DFT results

CsRbNa2Cd2O4 (C2); PBEsol (remark: doubtful: the cell and its end members may not have kept one structure); energy of mixing ΔE_mix (reference states: RbNaCdO2 and CsNaCdO2, both in space group C2/c): 3.043 meV atom⁻¹